SiI2CH3(ads) → CH3(ads) + SiI2(ads) on Si-terminated t-MoSi2(112)
functional: harmonic transition-state theory on RPBE//rev-vdW-DF2
remark: only an estimate, as no saddle converged
decadic logarithm of the forward rate coefficient in s⁻¹ at 200 °C: -0.7
decadic logarithm of the forward rate coefficient in s⁻¹ at 300 °C: 1.7
decadic logarithm of the forward rate coefficient in s⁻¹ at 400 °C: 3.4